Computed values

| Formula | Symmetry | System | experiment | Functional | Result |
|---|---|---|---|---|---|
| BiGaPAs | Pmm2 | with the lattice vectors of LuGaPAs | - | DFT (PBEsol) | average nearest-neighbor distance ⟨d_NN⟩ 2.447 Å; ⟨d⟩ from the Bi site to its 4 NNs 2.745 Å |
| SnCuO2 | P4mm | - | - | PBE+D3(BJ) | mass density 5.718 g cm⁻³; average nearest-neighbor distance ⟨d_NN⟩ 2.025 Å; cell parameter a 3.830 Å; c 4.241 Å; ⟨d⟩ from the Cu site to its 4 NNs 1.947 Å |
| ordered Ba0.5Ca0.5Sb2 | Pm | - | - | DFT (PBE) | V/N 32.8 A^3/atom |
| PbTi2GeO6 | P4mm | - | - | DFT (r2SCAN) | V/N 13.2 A^3/atom |
| Fe6CoNi | Amm2 | - | - | PET-OMat-S (machine-learned potential) | bulk modulus 160 GPa |
| sodium ferrite | C2/m | - | NaFeO2 (β, Pna21): ordered moment 4.2 μB (for Fe, 290 K) | DFT (PBEsol) | maximum site-projected spin moment 3.637 μ_B |
| IrCuAl2 | P4/mmm | (100) biaxial strain, ε = -3% | - | PET-OMat-S (machine-learned potential) | E(ε) − E(0) 11.97 meV/atom; ⟨σ_∥⟩ (tension positive) -2.717 GPa |
| rock-salt KCl | Fm-3m | - | static permittivity 4.68 (temperature doubtful, printed as about 20 K) | DFT (LDA) | static dielectric constant 4.7 |